Calculated properties

crystal, symmetry, functional, volume [Å³ per atom]
Na3Ce2SmS6, C2/m, DFT (r2SCAN), 24.5